Computed values

[r2SCAN+rVV10] monoclinic AuRbS₃ in C2/c: κ_ph,a (300 K, r2SCAN BTE) = 0.93 W m⁻¹ K⁻¹, b-axis lattice thermal conductivity at 300 K from the Boltzmann transport equation with r2SCAN = 0.34 W m⁻¹ K⁻¹, phonon thermal conductivity along the c axis at 300 K from r2SCAN Boltzmann transport calculations = 0.60 W m⁻¹ K⁻¹, Λ_50 at 300 K (phonon BTE, r2SCAN) = 2.9 nm, average lattice thermal conductivity κ_L at 300 K without isotope scattering (Boltzmann transport equation, r2SCAN) = 0.58 W m⁻¹ K⁻¹, four-phonon contribution to the total scattering rate of heat-carrying phonons at 300 K (BTE, r2SCAN) = 28.8 %
[r2SCAN meta-GGA] hexagonal SmCsO₂ in P6₃/mmc: κ_ph,a (300 K, r2SCAN BTE) = 7.05 W m⁻¹ K⁻¹, b-axis lattice thermal conductivity at 300 K from the Boltzmann transport equation with r2SCAN = 7.05 W m⁻¹ K⁻¹, phonon thermal conductivity along the c axis at 300 K from r2SCAN Boltzmann transport calculations = 4.11 W m⁻¹ K⁻¹, Λ_50 at 300 K (phonon BTE, r2SCAN) = 20.0 nm, average lattice thermal conductivity κ_L at 300 K without isotope scattering (Boltzmann transport equation, r2SCAN) = 6.14 W m⁻¹ K⁻¹, four-phonon contribution to the total scattering rate of heat-carrying phonons at 300 K (BTE, r2SCAN) = 10.4 %
[r2SCAN meta-GGA] tetragonal Hg₂SiS₄ in I4̄2m: κ_ph,a (300 K, r2SCAN BTE) = 0.55 W m⁻¹ K⁻¹, b-axis lattice thermal conductivity at 300 K from the Boltzmann transport equation with r2SCAN = 0.55 W m⁻¹ K⁻¹, phonon thermal conductivity along the c axis at 300 K from r2SCAN Boltzmann transport calculations = 0.52 W m⁻¹ K⁻¹, Λ_50 at 300 K (phonon BTE, r2SCAN) = 7.9 nm, average lattice thermal conductivity κ_L at 300 K without isotope scattering (Boltzmann transport equation, r2SCAN) = 0.55 W m⁻¹ K⁻¹, four-phonon contribution to the total scattering rate of heat-carrying phonons at 300 K (BTE, r2SCAN) = 35.9 %
[r2SCAN meta-GGA] corundum-type In₂S₃: κ_ph,a (300 K, r2SCAN BTE) = 3.50 W m⁻¹ K⁻¹, b-axis lattice thermal conductivity at 300 K from the Boltzmann transport equation with r2SCAN = 3.50 W m⁻¹ K⁻¹, phonon thermal conductivity along the c axis at 300 K from r2SCAN Boltzmann transport calculations = 4.45 W m⁻¹ K⁻¹, Λ_50 at 300 K (phonon BTE, r2SCAN) = 62.8 nm, average lattice thermal conductivity κ_L at 300 K without isotope scattering (Boltzmann transport equation, r2SCAN) = 3.82 W m⁻¹ K⁻¹, four-phonon contribution to the total scattering rate of heat-carrying phonons at 300 K (BTE, r2SCAN) = 7.4 %